Calculated properties

| Formula | System | Theory | Co–Ge distance to the 4 nearest Ge neighbors [angstrom] | Co–Ge bond-stretching force constant (4 nearest Ge neighbours) [eV/Å²] | Distance from Co to each of its 5th through 10th closest Ge neighbors [angstrom] | Radial spring constant between cobalt and the 5th to 10th closest germanium atoms [eV/Å²] |
|---|---|---|---|---|---|---|
| diamond-cubic Ge | interstitial Co atom, charge +1, 2 unpaired electrons | DFT (r2SCAN) | 2.52 | 2.2 | 2.86 | 0.8 |